{"compound": "rock-salt CaS", "space_group": "Fm-3m", "system": "at 0.5 GPa", "method": "PW91", "harmonic mean of the directional hole effective masses [m_0]": 0.507}
{"compound": "NbW2ZrSe8", "space_group": "P3m1", "method": "PBE+D3(BJ)", "D(E) averaged from about 0.4 eV below to about 0.4 eV above EF [states/eV per atom]": 0.343}